{"formula": "amorphous HfO2 with 6.7 OH per nm²", "case": "HfCl4 adsorbed on a full inhibitor layer of dichlorodimethylsilane (bound by SiMe2Cl2 + H* → SiC2H6Cl* + HCl; 3.3 per nm²), 1.19 nm² cell", "xc": "optB88-vdW//r²SCAN+rVV10", "remark": "not checked against measurements; one patch of a glass that a learned potential made", "adsorption energy for molecular (undissociated) adsorption, negative if favorable [eV]": -0.82}